First-principles data

free-standing wurtzite (P6_3mc) ZnO(0001) slab with 7 cation layers, adsorbate-free; r2SCAN+rVV10 (remark: not checked against measurements); out-of-plane distance between metal-ion layers 1 and 2, numbered from the positively poled face: 2.502 angstrom; out-of-plane distance between metal-ion layers 2 and 3, numbered from the positively poled face: 2.546 angstrom; out-of-plane distance between metal-ion layers 3 and 4, numbered from the positively poled face: 2.545 angstrom; out-of-plane distance between metal-ion layers 4 and 5, numbered from the positively poled face: 2.545 angstrom; out-of-plane distance between metal-ion layers 5 and 6, numbered from the positively poled face: 2.548 angstrom; out-of-plane distance between metal-ion layers 6 and 7, numbered from the positively poled face: 2.562 angstrom
bare Ru(0001), reaction RuO4 → RuO3* + O* at a full inhibitor layer of isopropanol (bound by iPrOH → C3H7O* + ½ H2; 3.8 per nm²), 1.57 nm² cell, gas at 10 Pa; transition-state theory on rev-vdW-DF2//r2SCAN+rVV10 (remark: not checked against measurements; an upper limit; the inhibitors move aside, over an unknown barrier; with estimated vibrations); log10 of the reactive sticking probability at 250 °C: 0.0
unsupported (001) thin film of I41/amd anatase TiO2 with a thickness of 6 metal-atom layers, 2×2 surface unit cell, area 57 Å², H2O adsorbed on both sides, 8 on each; r2SCAN+rVV10 (remark: not checked against measurements; some molecules are loosely bound and turn easily; sensitive to the arrangement of H; the k-mesh can miss a band edge); E_vac − E_CBM(bulk) averaged over both faces: 3.88 eV
clean Si(111)-2×2 with adatoms, band of the wag of PH2 bonded to Si (one mode per cell) at the reacting site after the step PH3(g) → PH2* + H* (at an adatom and the nearest rest atom (bare Si and bare Si)), 1.5 nm² cell; rev-vdW-DF2 (remark: the product may have lower forms); harmonic frequency: 621 cm⁻¹
monoclinic (P21/c) HfO2 with Sc on 6.25% of the cation sites, compensating vacancies on 1.56% of the O sites and uncompensated vacancies on 3.12% of the O sites, stress-free, one quasi-random Hf30Sc2O61 cell; HSE06 on r2SCAN+rVV10 geometries (remark: not checked against measurements); ΔE vs. Pca2_1: -57.6 meV per formula unit
bare α-Al2O3(0001), surface Al atom (bonded to 3 O, and to N of the adsorbate; 0.3 Å above the adsorbate-free surface's top heavy atom) beside intact adsorbed NH3, coverage 0.73 per nm²; r2SCAN ΔSCF on r2SCAN+rVV10 geometries (remark: its calibration, in a metal, may not carry over); Al 2p3/2 BE (vs. E_vac of the adsorbate-free surface, one-point calibration to experiment): 78.43 eV
IGZO (InGaZnO4) (#10), substitutional W impurity at the In site (WIn), cations ordered, In site, first shell of 6 O with mean distance 2.19 Å, m_tot = 1 μB at q = +2 and 2 μB at q = +1; HISS (remark: such barriers missed their lab check, and real ones can be far lower); Eb,n (classical, CC diagram, q = +2 before capture): 0.00 eV; Marcus activation energy for electron capture by the defect in charge state +2: 0.00 eV; Marcus hole-capture barrier, q = +1: 0.88 eV
electron-attachment-induced cleavage of vapor-phase HCOOH into neutral HOCH and the atomic oxygen anion, parent molecule: formic acid; B2GP-PLYP-D3(BJ)//ωB97X-D3(BJ) (remark: not checked against measurements); thermochemical threshold at 0 K: 6.17 eV